{"formula": "Ga₂MgBa", "sg": "P2₁/m", "xc": "r2SCAN", "Mg quadrupolar coupling magnitude [MHz]": 7.98, "highest nuclear quadrupole resonance frequency of magnesium [MHz]": 2.23, "gallium electric field gradient (Vzz) [×10²¹ V/m²]": -5.77, "Ga quadrupolar asymmetry parameter ηQ": 0.56, "Ga quadrupolar coupling magnitude [MHz]": 23.9, "highest nuclear quadrupole resonance frequency of gallium [MHz]": 12.5}
{"formula": "NbTiHf₂N", "sg": "P4/mmm", "xc": "r2SCAN", "Ti quadrupolar coupling magnitude [MHz]": 48.8, "highest nuclear quadrupole resonance frequency of titanium [MHz]": 10.5, "niobium electric field gradient (Vzz) [×10²¹ V/m²]": 1.68, "Nb quadrupolar asymmetry parameter ηQ": 0.00, "Nb quadrupolar coupling magnitude [MHz]": 13.0, "highest nuclear quadrupole resonance frequency of niobium [MHz]": 2.17}
{"formula": "ScBi₂Rb₃Se₆", "sg": "C2/m", "xc": "r2SCAN+rVV10", "Sc quadrupolar coupling magnitude [MHz]": 3.12, "highest nuclear quadrupole resonance frequency of scandium [MHz]": 0.660}
{"formula": "PaLiNaI₆", "sg": "P-31c", "xc": "r2SCAN+rVV10", "Li quadrupolar coupling magnitude [MHz]": 0.0050, "highest nuclear quadrupole resonance frequency of lithium [MHz]": 0.0025, "iodine electric field gradient (Vzz) [×10²¹ V/m²]": -12.4, "I quadrupolar asymmetry parameter ηQ": 0.94, "I quadrupolar coupling magnitude [MHz]": 207, "highest nuclear quadrupole resonance frequency of iodine [MHz]": 55.2}
{"formula": "Cu₂K₂RbF₇", "sg": "I4/mmm", "xc": "r2SCAN+U", "K quadrupolar coupling magnitude [MHz]": 1.41, "highest nuclear quadrupole resonance frequency of potassium [MHz]": 0.705, "copper electric field gradient (Vzz) [×10²¹ V/m²]": 30.2, "Cu quadrupolar asymmetry parameter ηQ": 0.00, "Cu quadrupolar coupling magnitude [MHz]": 160, "highest nuclear quadrupole resonance frequency of copper [MHz]": 80.2}
{"formula": "MgI₂·8H₂O", "sg": "Cmce", "xc": "r2SCAN+rVV10", "I quadrupolar coupling magnitude [MHz]": 121, "highest nuclear quadrupole resonance frequency of iodine [MHz]": 36.3}
{"formula": "CsLiFe2Cl6", "sg": "P1", "xc": "r2SCAN+U+rVV10", "Li quadrupolar coupling magnitude [MHz]": 0.035, "highest nuclear quadrupole resonance frequency of lithium [MHz]": 0.018}
{"formula": "GaCr₂Mo", "sg": "P4₂/mmc", "xc": "r2SCAN", "Cr quadrupolar coupling magnitude [MHz]": 10.6, "highest nuclear quadrupole resonance frequency of chromium [MHz]": 5.93, "gallium electric field gradient (Vzz) [×10²¹ V/m²]": -3.64, "Ga quadrupolar asymmetry parameter ηQ": 0.12, "Ga quadrupolar coupling magnitude [MHz]": 15.1, "highest nuclear quadrupole resonance frequency of gallium [MHz]": 7.54}
{"formula": "ZrNbSi", "sg": "Pnma", "xc": "r2SCAN", "Nb quadrupolar coupling magnitude [MHz]": 15.0, "highest nuclear quadrupole resonance frequency of niobium [MHz]": 2.34, "silicon electric field gradient (Vzz) [×10²¹ V/m²]": -1.59, "Si quadrupolar asymmetry parameter ηQ": 0.11}
{"formula": "Ni₂La₂Si", "sg": "Immm", "xc": "r2SCAN", "Ni quadrupolar coupling magnitude [MHz]": 19.2, "highest nuclear quadrupole resonance frequency of nickel [MHz]": 9.65, "silicon electric field gradient (Vzz) [×10²¹ V/m²]": 0.79, "Si quadrupolar asymmetry parameter ηQ": 0.95}
{"formula": "CrMo₂B₂", "sg": "Immm", "xc": "r2SCAN", "Cr quadrupolar coupling magnitude [MHz]": 9.92, "highest nuclear quadrupole resonance frequency of chromium [MHz]": 5.24, "boron electric field gradient (Vzz) [×10²¹ V/m²]": -0.23, "B quadrupolar asymmetry parameter ηQ": 0.33, "B quadrupolar coupling magnitude [MHz]": 0.229, "highest nuclear quadrupole resonance frequency of boron [MHz]": 0.117}
{"formula": "ordered Mg₀.₅Zn₁.₅Hf", "sg": "P4/mmm", "xc": "r2SCAN", "Hf quadrupolar coupling magnitude [MHz]": 590, "highest nuclear quadrupole resonance frequency of hafnium [MHz]": 126}
{"formula": "Mg₆ScLa₂", "sg": "P6/mmm", "xc": "r2SCAN", "Sc quadrupolar coupling magnitude [MHz]": 18.1, "highest nuclear quadrupole resonance frequency of scandium [MHz]": 3.88, "magnesium electric field gradient (Vzz) [×10²¹ V/m²]": 0.91, "Mg quadrupolar asymmetry parameter ηQ": 0.22, "Mg quadrupolar coupling magnitude [MHz]": 4.39, "highest nuclear quadrupole resonance frequency of magnesium [MHz]": 1.30}
{"formula": "CsScF4", "sg": "Cmcm", "xc": "r2SCAN", "Sc quadrupolar coupling magnitude [MHz]": 24.5, "highest nuclear quadrupole resonance frequency of scandium [MHz]": 5.25}
{"formula": "CsK2Yb(PO4)2", "sg": "P-3m1", "xc": "r2SCAN", "K quadrupolar coupling magnitude [MHz]": 0.059, "highest nuclear quadrupole resonance frequency of potassium [MHz]": 0.030, "phosphorus electric field gradient (Vzz) [×10²¹ V/m²]": -2.62, "P quadrupolar asymmetry parameter ηQ": 0.00}
{"formula": "Mn₃Zr₃Ge₂Si", "sg": "P-62m", "xc": "r2SCAN", "Mn quadrupolar coupling magnitude [MHz]": 8.26, "highest nuclear quadrupole resonance frequency of manganese [MHz]": 2.43, "germanium electric field gradient (Vzz) [×10²¹ V/m²]": -3.49, "Ge quadrupolar asymmetry parameter ηQ": 0.00, "Ge quadrupolar coupling magnitude [MHz]": 16.5, "highest nuclear quadrupole resonance frequency of germanium [MHz]": 2.76}